When Y<sub>2</sub>Sc<sub>2</sub>AlGaN<sub>6</sub> (C2, monoclinic) is calculated with vdW-DF-C09, the average electron effective mass is 0.32 m₀.